Computed values

With PBEsol (partly with r²SCAN force constants) + T-matrix and Boltzmann transport, we obtain for Ge on Zn's site in ZnTe [F-43m] (neutral, 1e20 defects/cm³) (remark: the same calculation in r2SCAN missed its lab check; from a small supercell, whose images affect the defect strongly) a lattice thermal conductivity at 300 K (with only the defect's mass change) of 21.6 W/(m K) and a lattice thermal conductivity at 300 K (with only the defect's force-constant change) of 7.18 W/(m K).
With optB88-vdW//rev-vdW-DF2, we obtain for CN_ad → C_ad + N_ad on Al/Ru-terminated RuAl(110) (remark: not checked against measurements) a reaction energy (each species adsorbed separately) of -0.49 eV.
With optB88-vdW//rev-vdW-DF2, we obtain for the elementary step Ru(acac)3* → Ru(acac)2* + acac* on Ru(0001) with 5.0 CH3 nm⁻² preadsorbed (1.59 nm² cell, acac: acetylacetonate) (remark: the same calculation in rev-vdW-DF2 missed its lab check on clean surfaces' barriers; the barrier may be too high, as the path starts above the reactants' lowest state; a lower path may have been missed) an activation barrier from the adsorbed reactant of 1.81 eV and an energy of the transition state relative to the gas-phase reactant of 0.21 eV.
Calculations on gaseous PMe2(NEtMe) (name: (ethylmethylamino)dimethylphosphine) with ωB97M-V without VV10//ωB97X-D3(BJ) (remark: not checked against measurements) yield a mean static electronic polarizability of 14.9 Å³.
Calculations on the reaction O-SiH2(SiH3)* + O3 → O-SiH(SiH3)(OOOH)* (oxidant's insertion; following O-H* + Si3H8 → O-SiH2(SiH3)* + SiH4; the grafted Si is bonded to one O of the surface) on silanol-terminated SiO2(101) in the α-cristobalite structure, α_OH = 4.9 OH/nm² (single silanols only) (surface cell area 1.63 nm²) with rev-vdW-DF2//r²SCAN+rVV10 (remark: not checked against measurements) yield an adsorption energy before reaction (negative if bound) of -0.32 eV, a reaction energy (from the separated reactants to the product) of -3.37 eV and a reaction energy (from the separated reactants to the product, at the best site found) of -3.61 eV.
Calculations on a defect pair of germanium substituting for aluminum and chlorine substituting for oxygen (Ge_Al–Cl_O) in alpha-Al2O3 (charge +1, spin 1/2, about C1 symmetry, nucleus: O with 3 Al at 1.86 to 1.97 Å and 1 Ge at 2.21 Å, 2.21 Å from the atom with the most spin) with r²SCAN on HSE06 geometries (remark: this charge is never the stable one; in a test radical the isotropic part was over 25% off the all-electron value) yield an isotropic ¹⁷O hyperfine coupling a of -35.6 MHz and an axial ¹⁷O hyperfine coupling b (A∥ = a + 2b) of -8.47 MHz.
With transition-state theory on r²SCAN+rVV10, we obtain for the reaction Si-CH3 + CH3OH → Si-OCH3 + CH4 of one molecule with one Si-CH3 bond in Si22C22O33H66 supercell representing low-k OSG (SiCOH) with one terminal methyl per Si (one bond selected for low E_TS, r = 1.84 Å, θ(Si–C–X) = 111°/111°/112°, nearest neighbors of attacked Si: 3 O and 1 C, of leaving C: 3 H and 1 Si) (remark: not checked against measurements; the glass is a bond-switching model; may be several orders of magnitude too high; no tunnelling or back reaction) a log10 of the rate constant in s⁻¹ (once the molecule is beside the bond, 25 °C) of -20.7 and a log10 of the rate per bond in s⁻¹ (in equilibrium with the gas at 1 bar, 25 °C) of -20.7.
Calculations on an O atom (bonded to 3 In and 1 Zn; 3.39 Å from the defect) at an O vacancy holding one H (charge +1; as H on metal; the missing O was bonded to 4 In; nearest metals In at 2.0 Å, In at 2.2 Å, In at 2.2 Å, In at 2.3 Å and Ga at 3.3 Å) in In-Ga-Zn oxide (amorphous, 3:2:1 metal atomic ratio) with LAK on r²SCAN geometries (remark: such values missed their lab check; a learned potential made the glass; the sign means little, as η is near 1) yield a quadrupole coupling C_Q of ¹⁷O of -1.13 MHz.
With r²SCAN on r²SCAN+rVV10 geometries, we obtain for a surface Ga atom (bonded to 3 O, and to O of the adsorbate; 0.9 Å below the adsorbate-free surface's top heavy atom) beside the adsorbed product of the step O-H* + O-AlMe(OiPr)* → (O)2Al(OiPr)* + CH4 (earlier: AlMe2(OiPr) monomer binds at O-H and loses Me as CH4) on non-crystalline InGaZnO4 carrying 6.9 OH per nm² of surface (adsorption density 0.86 nm⁻²) (remark: one small patch, and a learned potential made the glass; the surface is metastable, as it has a lower form; the product may have lower forms) a Bader charge of Ga (ground state) of 1.88 e and a Bader charge of Ga (with the core hole, counting its charge) of 2.27 e.
With RPBE ΔSCF on r²SCAN+rVV10 geometries, we obtain for a C atom (in CO; bonded to O, and to Al of the surface) of the adsorbed product of the step CoCp(CO)2 → Co(C5H5)(CO)* + CO* on pristine Al(111) (adsorption density 0.91 nm⁻²) (remark: not checked against measurements; the product may have lower forms) a core-level C 1s binding-energy shift (relative to C bonded to O and Co in gaseous CoCp(CO)2, after adding the adsorbate-free surface's work function) of -3.04 eV.
With r²SCAN on HSE06 geometries, we obtain for a defect pair of nitrogen substituting for oxygen and gallium substituting for indium (N_O–Ga_In) in cubic In2O3 (charge 0, spin 1/2, on the In site with 6 O at a mean 2.19 Å, about C1 symmetry, nucleus: N with 1 Ga at 2.00 Å and 3 In at 2.18 to 2.49 Å, part of the defect and with the most spin) (remark: in a test radical the isotropic part was over 25% off the all-electron value) an isotropic ¹⁴N hyperfine coupling a of 51.4 MHz and an axial ¹⁴N hyperfine coupling b (A∥ = a + 2b) of 36.8 MHz.
Calculations on C on O's site next to Si on Zr's site in monoclinic ZrO2 [P21/c] (charge -2, at a 4-fold site of O, C1 symmetry, local vibrational mode: the highest of 2, shared by the defect's Si and C) with HSE06 at r²SCAN's lattice (remark: its lab check passed, but had no case like this; the structure may be metastable in r2SCAN) yield a harmonic wavenumber of 873 cm-1.
With LC-ωPBE-D3(BJ)/SMD//B3LYP-D4, we obtain for aqueous HF2⁻ etching of the Si–Si bond in Si(OH)3-SiH2PH2, a cluster model of P-doped Si (extra explicit waters: 3, etchant: 1 M, mechanism: associative) (remark: this method missed its lab check; in ωB97M-V/SMD it lies below a neighboring minimum, so is no barrier from that side) a Gibbs energy of the third transition state relative to the separated reactants (H transfer, 25 °C) of 49.9 kJ/mol.
With r²SCAN with a full core hole, we obtain for an O atom (neighbours Zn at 1.91 Å (which has 4 O), In at 2.11 Å (5 O), In at 2.19 Å (6 O)) in amorphous In-Ga-Zn oxide (In:Ga:Zn = 1:4:1) (defect-free, quenched sample 4, 1 eV broadening, energy scale calibrated to ZnO's measured peak) (remark: not checked against measurements; a learned potential made the glass) a peak cross-section of the O K-edge absorption (1st of 4 peaks) of 1.17 Mb, a peak cross-section of the O K-edge absorption (2nd of 4 peaks) of 0.66 Mb, a peak cross-section of the O K-edge absorption (3rd of 4 peaks) of 0.59 Mb and a peak cross-section of the O K-edge absorption (4th of 4 peaks) of 0.43 Mb.
With HISS, we obtain for Tc on Ge's site in rutile GeO2 [P42/mnm] (net spin 3 μB at charge 0 and 2 μB at charge -1) a mass-weighted displacement ΔQ between the charge states (0/-1) of 0.85 amu^½ Å and a largest displacement of an atom between the charge states (0/-1) of 0.05 Å.
Calculations on the reaction Pt(CH3)2(CO)2* → Pt(CH3)2(CO)* + CO* on Si-terminated PtSi(011) (axes b < a < c) precovered with 5.7 I per nm² (1.58 nm² surface supercell) with rev-vdW-DF2 (remark: this method missed its lab check on clean surfaces' barriers; the barrier may be too high, as the path starts above the reactants' lowest state; no saddle was found on the path; it binds differently on the clean surface) yield an energy of the proposed path's top less that on the clean surface, both relative to the gas of 1.33 eV.